Simulation summary

## D022 NbPd3 [I4/mmm], (110) top surface, current in that plane and perpendicular to [1-11], single crystal with fully diffuse surfaces
r2SCAN + a Boltzmann size-effect model results
remark: not checked against measurements; its bulk resistivity comes from a calculation that missed its lab check
film resistivity ρ at t = 5 nm, T = 295 K: 32.0 micro-ohm cm
film resistivity ρ at t = 10 nm, T = 295 K: 23.2 micro-ohm cm
film resistivity ρ at t = 20 nm, T = 295 K: 18.4 micro-ohm cm

## the gas-phase ion-pair formation e⁻ + Si(iBu)F3 → SiF3⁻ + iBu⁺ (rearranged) + e⁻
r2SCAN-D4//ωB97X-D3(BJ) results
remark: not checked against measurements
thermochemical reaction threshold ΔE(0 K): 8.20 eV